First-principles data

| Crystal | Case | Functional | Remark | Result |
|---|---|---|---|---|
| amorphous Si3N4 with 4.3×10¹⁴ cm⁻² NH2 and 4.3×10¹⁴ cm⁻² NH | reaction N-H* + HfCl4 → N-HfCl3* + HCl at a full inhibitor layer of phenol (bound by phenol → C6H5O* + H*; 1.7 per nm²), A = 1.16 nm², P = 10 Pa | transition-state theory on rev-vdW-DF2//r²SCAN+rVV10 | not checked against measurements; its edge-sharing tetrahedra may be unusually reactive; one patch of a glass that a learned potential made; the slab has a lower form; with estimated vibrations | log10 of the net rate per site in s⁻¹ at 150 °C, for this reaction in the absence of competing ones 4.1; log10 of the net rate per site in s⁻¹ at 250 °C, for this reaction in the absence of competing ones 4.1; log10 of the net rate per site in s⁻¹ at 350 °C, for this reaction in the absence of competing ones 4.1 |
| aminated monoclinic HfO2(001), with 3.8 bridging NH2 and 3.8 bridging OH per nm² | reaction [C6H5N]H* + HfCl4 → [C6H5N]HfCl3* + HCl at a full inhibitor layer of aniline (bound by aniline + NH2* → C6H6N* + NH3; 3.8 per nm²), less one molecule per cell,, 1.06 nm² cell, gas at 10 Pa | transition-state theory on r²SCAN+rVV10 | not checked against measurements; from a constrained structure, not a true saddle; the slab has a lower form; the true top may be higher; with estimated vibrations | log10 of the net rate per site in s⁻¹ at 150 °C, for this reaction in the absence of competing ones -3.3; log10 of the net rate per site in s⁻¹ at 250 °C, for this reaction in the absence of competing ones -0.2; log10 of the net rate per site in s⁻¹ at 350 °C, for this reaction in the absence of competing ones 2.0 |
| clean ruthenium (0001) surface | reaction HfCp2Me2 → Hf(C5H5)Me2* + C5H5* (HfCp2Me2 = bis(cyclopentadienyl)dimethylhafnium) at a full inhibitor layer of 3-hexyne (bound by hexyne → C6H9* + ½ H2; 3.2 per nm²), A = 1.57 nm², P = 10 Pa | transition-state theory on optB88-vdW//r²SCAN+rVV10 | not checked against measurements; from a constrained structure, not a true saddle; the final products' energy is unknown; with estimated vibrations | log10 of the net rate per site in s⁻¹ at 150 °C, for this reaction in the absence of competing ones -41.4; log10 of the net rate per site in s⁻¹ at 250 °C, for this reaction in the absence of competing ones -34.1; log10 of the net rate per site in s⁻¹ at 350 °C, for this reaction in the absence of competing ones -29.2 |
| methylated amorphous SiO2 (a model of SiOCH), with 2.8 Si-CH3 and 1.4 OH per nm², carrying the product of O-H* + Mo(PhEt)2 → O-Mo(PhEt)(PhEt·H)* | reaction Mo(PhEt)(PhEt·H)* + H2 → Mo(PhEt·H)(H2)* + PhEt (with the co-reactant's H-H bond parted), A = 1.45 nm², P = 10 Pa | transition-state theory on optB88-vdW//r²SCAN+rVV10 | not checked against measurements; a lower path may exist; an approximate top, which may be no true saddle; its electronic state is in doubt; one patch of a glass that a learned potential made; the precursor's own reaction is doubtful; the slab may have a lower form; with estimated vibrations | log10 of the net rate per site in s⁻¹ at 150 °C, for this reaction in the absence of competing ones -11.4; log10 of the net rate per site in s⁻¹ at 250 °C, for this reaction in the absence of competing ones -8.7; log10 of the net rate per site in s⁻¹ at 350 °C, for this reaction in the absence of competing ones -6.8; log10 of the net rate per site in s⁻¹ at 450 °C, for this reaction in the absence of competing ones -5.5 |
| clean copper (111) surface | reaction [C4H9S]* + AlHMe2 → Me* + [C4H9S]AlHMe (AlHMe2 = hydridodimethylaluminium) at a full inhibitor layer of butanethiol (bound by BuSH → C4H9S* + ½ H2; 6.1 per nm²), A = 1.48 nm², P = 10 Pa | transition-state theory on r²SCAN+rVV10 | not checked against measurements; from a constrained structure, not a true saddle; the top may be a constrained point on the way into the layer; with estimated vibrations | log10 of the net rate per site in s⁻¹ at 150 °C, for this reaction in the absence of competing ones -17.7; log10 of the net rate per site in s⁻¹ at 250 °C, for this reaction in the absence of competing ones -14.1; log10 of the net rate per site in s⁻¹ at 350 °C, for this reaction in the absence of competing ones -11.6 |
| pristine TiN(100) | reaction [C7H6O]* + Mo(CO)6 → [C7H6O]Mo(CO)5* + CO at a full inhibitor layer of benzaldehyde (bound by benzaldehyde → benzaldehyde*; 2.2 per nm²), less one molecule per cell,, A = 1.78 nm², P = 10 Pa | transition-state theory on optB88-vdW//r²SCAN+rVV10 | not checked against measurements; its electronic state is in doubt; with estimated vibrations | log10 of the net rate per site in s⁻¹ at 150 °C, for this reaction in the absence of competing ones 4.1; log10 of the net rate per site in s⁻¹ at 250 °C, for this reaction in the absence of competing ones 3.5; log10 of the net rate per site in s⁻¹ at 350 °C, for this reaction in the absence of competing ones 2.8 |
| pristine NiSi(010) in the Pnma setting, where b is the smallest lattice parameter | reaction [C4H9S]* + Ru(EtCp)2 → EtCp* + [C4H9S]Ru(EtCp) (Ru(EtCp)2 = bis(ethylcyclopentadienyl)ruthenium) at a full inhibitor layer of butanethiol (bound by BuSH → C4H9S* + H*; 4.4 per nm²), A = 1.13 nm², P = 10 Pa | transition-state theory on r²SCAN+rVV10 | not checked against measurements; from a constrained structure, not a true saddle; the final products' energy is unknown; the slab has a lower form; with estimated vibrations | log10 of the net rate per site in s⁻¹ at 150 °C, for this reaction in the absence of competing ones -57.8; log10 of the net rate per site in s⁻¹ at 250 °C, for this reaction in the absence of competing ones -47.0; log10 of the net rate per site in s⁻¹ at 350 °C, for this reaction in the absence of competing ones -39.7 |
| Si(100)-(2×1), with one H on each dimer atom, carrying the product of Ru(PhEt)(Et-chd) → Ru(PhEt)* + Et-chd | reaction RuH(PhEt)* + H2 → RuH(H2)* + PhEt, A = 1.18 nm², P = 10 Pa | transition-state theory on HSE06-D3(BJ)//r²SCAN+rVV10 | not checked against measurements; a lower path may exist; the adsorbed product is no minimum; the precursor's own reaction is doubtful; the products lie above the transition state | log10 of the net rate per site in s⁻¹ at 150 °C, for this reaction in the absence of competing ones -11.8; log10 of the net rate per site in s⁻¹ at 250 °C, for this reaction in the absence of competing ones -8.0; log10 of the net rate per site in s⁻¹ at 350 °C, for this reaction in the absence of competing ones -5.5; log10 of the net rate per site in s⁻¹ at 450 °C, for this reaction in the absence of competing ones -3.9 |
| amorphous Ta2O5 with 4.7 OH/nm² | reaction MoCl5 → MoCl4* + Cl* at a full inhibitor layer of trimethoxy(propyl)silane (bound by Si(nPr)(OMe)3 + H* → SiC5H13O2* + CH4O; 1.6 per nm²), less one molecule per cell,, A = 1.27 nm², P = 10 Pa | transition-state theory on optB88-vdW//r²SCAN+rVV10 | not checked against measurements; from a constrained structure, not a true saddle; in the adsorbed product the ligand only bridges to the surface; no saddle was found; one patch of a glass that a learned potential made; the product can fall back, so it assumes a further step that takes 1 s; the slab has a lower form; with estimated vibrations | log10 of the net rate per site in s⁻¹ at 250 °C, for this reaction in the absence of competing ones -0.7; log10 of the net rate per site in s⁻¹ at 400 °C, for this reaction in the absence of competing ones -3.3; log10 of the net rate per site in s⁻¹ at 550 °C, for this reaction in the absence of competing ones -5.1 |
| native oxide of molybdenum, modeled as amorphous MoO3 with 4.1 OH per nm² | reaction Ru(tmm)(CO)3 → Ru(tmm)(CO)2* + CO (Ru(tmm)(CO)3 = tricarbonyl(trimethylenemethane)ruthenium) at a full inhibitor layer of 3-hexyne (bound by hexyne + H* → C6H11*; 2.7 per nm²), less one molecule per cell,, A = 1.46 nm², P = 10 Pa | transition-state theory on optB88-vdW//r²SCAN+rVV10 | not checked against measurements; an unconfirmed saddle; one patch of a glass that a learned potential made; with estimated vibrations | log10 of the net rate per site in s⁻¹ at 250 °C, for this reaction in the absence of competing ones -8.9; log10 of the net rate per site in s⁻¹ at 350 °C, for this reaction in the absence of competing ones -7.4 |
| hydroxylated hexagonal La2O3(0001) (10.0 OH/nm²) | reaction MoO2Cl2 → MoO2Cl* + Cl* at a full inhibitor layer of butanethiol (bound by BuSH + OH* → C4H9S* + H2O; 5.8 per nm²), A = 1.20 nm², P = 10 Pa | transition-state theory on optB88-vdW//r²SCAN+rVV10 | not checked against measurements; from a constrained structure, not a true saddle; includes a rearrangement of the surface; other bonds change too; the product can fall back, so it assumes a further step that takes 1 s; the slab has a lower form; the surface has many forms, and lower ones may exist; with estimated vibrations | log10 of the net rate per site in s⁻¹ at 250 °C, for this reaction in the absence of competing ones -24.6; log10 of the net rate per site in s⁻¹ at 400 °C, for this reaction in the absence of competing ones -22.4; log10 of the net rate per site in s⁻¹ at 550 °C, for this reaction in the absence of competing ones -20.9 |
| amorphous Al2O3 with 7.2 OH/nm² | reaction O-H* + InCp → O-In* + CpH (InCp = (cyclopentadienyl)indium) at a full inhibitor layer of (dimethylamino)trimethylsilane (bound by SiMe3(NMe2) + H* → SiC3H9* + C2H7N; 2.7 per nm²), A = 1.11 nm², P = 10 Pa | transition-state theory on ωB97M-V//r²SCAN+rVV10 | not checked against measurements; one patch of a glass that a learned potential made; the slab has a lower form; with estimated vibrations | log10 of the net rate per site in s⁻¹ at 150 °C, for this reaction in the absence of competing ones -3.1; log10 of the net rate per site in s⁻¹ at 250 °C, for this reaction in the absence of competing ones -2.5; log10 of the net rate per site in s⁻¹ at 350 °C, for this reaction in the absence of competing ones -2.0 |
| bare W(110) | reaction [C4H9S]* + Hf(MeCp)2Me2 → Me* + [C4H9S]Hf(MeCp)2Me (Hf(MeCp)2Me2 = dimethylbis(methylcyclopentadienyl)hafnium) at a full inhibitor layer of butanethiol (bound by BuSH → C4H9S* + ½ H2; 6.1 per nm²), 1.48 nm² cell, gas at 10 Pa | transition-state theory on rev-vdW-DF2//r²SCAN+rVV10 | not checked against measurements; a structure isn't fully relaxed; an inhibitor lifts off the surface, over an unknown barrier; from a constrained structure, not a true saddle; the final products' energy is unknown; with estimated vibrations | log10 of the net rate per site in s⁻¹ at 150 °C, for this reaction in the absence of competing ones -56.5; log10 of the net rate per site in s⁻¹ at 250 °C, for this reaction in the absence of competing ones -46.4; log10 of the net rate per site in s⁻¹ at 350 °C, for this reaction in the absence of competing ones -39.4 |
| MoO2(acac)2-exposed amorphous TiO2 (4.1 OH·nm⁻²) carrying O-MoO2(acac)* from reaction with O-H*, with Hacac released | reaction MoO2(acac)* + H2 → MoHO2* + Hacac, A = 1.46 nm², P = 10 Pa | transition-state theory on r²SCAN+rVV10 | not checked against measurements; a higher saddle may lie on the way; one patch of a glass that a learned potential made; the precursor's own reaction is doubtful | log10 of the net rate per site in s⁻¹ at 150 °C, for this reaction in the absence of competing ones -17.2; log10 of the net rate per site in s⁻¹ at 250 °C, for this reaction in the absence of competing ones -12.5; log10 of the net rate per site in s⁻¹ at 350 °C, for this reaction in the absence of competing ones -9.6; log10 of the net rate per site in s⁻¹ at 450 °C, for this reaction in the absence of competing ones -7.7 |
| w-CoO(0001) with a bridging OH density of 5.7 × 10¹⁴ cm⁻² (Co native oxide model) | reaction O-H* + Hf(NMe2)4 → O-Hf(NMe2)3* + HNMe2 (Hf(NMe2)4 = tetrakis(dimethylamido)hafnium) at a full inhibitor layer of 3-hexyne (bound by hexyne + H* → C6H11*; 2.8 per nm²), A = 1.40 nm², P = 10 Pa | transition-state theory on r²SCAN+rVV10 | not checked against measurements; from a constrained structure, not a true saddle; the final products' energy is unknown; with estimated vibrations | log10 of the net rate per site in s⁻¹ at 150 °C, for this reaction in the absence of competing ones -47.3; log10 of the net rate per site in s⁻¹ at 250 °C, for this reaction in the absence of competing ones -39.3; log10 of the net rate per site in s⁻¹ at 350 °C, for this reaction in the absence of competing ones -33.9 |